Q: What does r²SCAN give for silver fluorosilicate (Ag₂SiF₆) (C2/m)?
A: The single-crystal elastic constant C44 is 5.3 GPa, the single-crystal elastic constant C55 is 4.2 GPa, the single-crystal elastic constant C66 is 3.5 GPa, the single-crystal elastic constant C15 is -2.6 GPa, the single-crystal elastic constant C25 is -5.4 GPa and the single-crystal elastic constant C35 is -1.1 GPa.

Task: estimate the r2SCAN+rVV10 result for InScS₃ (P2₁/m).
Answer: single-crystal elastic constant C46 8.8 GPa

Q: What does r2SCAN+rVV10 give for As₂SeS₂ (P2₁/c)?
A: The single-crystal elastic constant C11 is 21.5 GPa, the single-crystal elastic constant C12 is 9.4 GPa, the single-crystal elastic constant C13 is 18.4 GPa, the single-crystal elastic constant C22 is 38.8 GPa, the single-crystal elastic constant C23 is 15.0 GPa and the single-crystal elastic constant C33 is 65.0 GPa.

Task: estimate the r²SCAN result for AlZnAg (P3m1).
Answer: single-crystal elastic constant C11 125 GPa, single-crystal elastic constant C12 96.3 GPa, single-crystal elastic constant C13 58.5 GPa, single-crystal elastic constant C33 203 GPa, single-crystal elastic constant C44 27.5 GPa and single-crystal elastic constant C14 6.9 GPa

Task: estimate the r²SCAN result for K₂ZnSbS₄H (P1̄).
Answer: single-crystal elastic constant C44 10.3 GPa, single-crystal elastic constant C55 10.6 GPa, single-crystal elastic constant C66 9.7 GPa, single-crystal elastic constant C14 1.6 GPa, single-crystal elastic constant C15 -1.0 GPa and single-crystal elastic constant C16 -2.3 GPa

Q: What does r²SCAN give for PbGaO₄B (Pnma)?
A: The single-crystal elastic constant C44 is 69.5 GPa, the single-crystal elastic constant C55 is 63.7 GPa and the single-crystal elastic constant C66 is 49.9 GPa.

Q: What does r²SCAN give for Nb₂Y₅O₁₂ (C2/m)?
A: The single-crystal elastic constant C44 is 59.3 GPa, the single-crystal elastic constant C55 is 77.4 GPa, the single-crystal elastic constant C66 is 60.8 GPa, the single-crystal elastic constant C15 is -4.8 GPa, the single-crystal elastic constant C25 is 2.0 GPa and the single-crystal elastic constant C35 is 2.4 GPa.

Q: What does r²SCAN give for V₃LaO₉ (P2₁/m)?
A: The single-crystal elastic constant C46 is -15.4 GPa.

Q: What does r²SCAN give for Rh₆CeGe₄ (P6̄m2)?
A: The single-crystal elastic constant C11 is 295 GPa, the single-crystal elastic constant C12 is 126 GPa, the single-crystal elastic constant C13 is 147 GPa, the single-crystal elastic constant C33 is 271 GPa and the single-crystal elastic constant C44 is 89.9 GPa.

Q: What does r²SCAN give for tin(II) oxide carbodiimide (Sn₂O(CN₂)) (Pccn)?
A: The single-crystal elastic constant C44 is 24.7 GPa, the single-crystal elastic constant C55 is 10.6 GPa and the single-crystal elastic constant C66 is 26.3 GPa.

Q: What does r²SCAN give for X1 phase yttrium monosilicate?
A: The single-crystal elastic constant C11 is 236 GPa, the single-crystal elastic constant C12 is 119 GPa, the single-crystal elastic constant C13 is 84.8 GPa, the single-crystal elastic constant C22 is 231 GPa, the single-crystal elastic constant C23 is 123 GPa and the single-crystal elastic constant C33 is 244 GPa.

Q: What does r²SCAN give for Ga₂ZnAuLa (I4̄m2)?
A: The single-crystal elastic constant C11 is 154 GPa, the single-crystal elastic constant C12 is 40.6 GPa, the single-crystal elastic constant C13 is 72.2 GPa, the single-crystal elastic constant C33 is 140 GPa, the single-crystal elastic constant C44 is 46.1 GPa and the single-crystal elastic constant C66 is 36.9 GPa.